Computed values

Calculations on TiZr$_{2}$HfSe$_{8}$ (space group P$\bar{4}$m2) with SevenNet-0 (machine-learned potential) yield a ΔE$_{f}$ of -1.10 eV/atom.

With PBE, we obtain for ZrHfC$_{2}$ (space group R$\bar{3}$m) (-3.6% (0001) biaxial strain, out-of-plane dimension fixed) a density of states within about 0.2 eV of the Fermi energy of 0.138 states/eV per atom.

With r2SCAN, we obtain for TaW4Ru3 (space group Cmmm) (on the lattice of TaW4Mo3) a mean distance to the closest neighbouring atom of 2.734 Å and a mean distance between the ruthenium site and the 8 closest atoms of 2.748 Å.

Experiment gives SnS2 (P63mc) a = 3.65, c = 11.8 Å (berndtite-4H). Experiment gives SnS2 (hexagonal, P-3m1) a density of 4.5 g/cm³. Calculations on 4H-SnS2 (space group P63mc) with PBE+D3(BJ) yield an a-axis length of 3.668 Å, a c of 11.66 Å, a density ρ of 4.470 g/cm3, a mean distance to the closest neighbouring atom of 2.583 Å, a distance from sulfur to the closest atom in its first coordination shell of 2.582 Å and a longest S bond length in the first coordination shell of 2.584 Å.

With PBEsol, we obtain for AuFeTe2 (space group Cm) (+1.5% uniaxial strain along [100]) an a-axis length of 7.388 Å, a length of lattice vector b of 4.270 Å, a c of 7.234 Å, a density ρ of 7.817 g/cm3, a mean distance to the closest neighbouring atom of 2.539 Å and a distance from iron to the closest atom in its first coordination shell of 2.474 Å.

With PBE0@PBE, we obtain for Hf$_{2}$PbCaO$_{6}$ (space group P4mm) a calculated direct band gap of 5.778 eV.

With PBE, we obtain for SnPbGeSi3N8 (space group Pm) (+2% biaxial strain in the (001) plane) a longest Pb bond length in the first coordination shell of 2.192 Å and a strain perpendicular to the (001) plane of -1.427 %.

With LDA, we obtain for BAlAsSb (space group Pmm2) (remark: without LO-TO splitting) a highest-frequency Γ mode without LO–TO splitting of 568 1/cm.

Calculations on SnSi$_{2}$ (space group P6/mmm) with r2SCAN yield a ΔE$_{f}$ of 0.59 eV/atom.

With PBEsol, we obtain for Pt3Au (space group Pm-3m) a wavenumber of the lowest-lying optical phonon at the Brillouin zone centre (negative if imaginary) of 116.3 1/cm.

With optB88-vdW, we obtain for ZrSSe (space group C2/m) a volume of 24.5 Å3/atom.

With LDA, we obtain for Zr6CN3 (space group R3) (+0.75% uniaxial strain along [0001]) a density of states within about 0.2 eV of the Fermi energy of 0.625 states/eV per atom.